trigonal InGaNAs in P3m1, no. 156, +2% uniaxial strain along [0001] by GGA-PBEsol => calculated band gap 0.00 eV
Ru4Ge3Sn in R3 by GGA-PBE (remark: doubtful: the gap is so narrow that the bands may be crossed or inverted) => calculated band gap 0.05 eV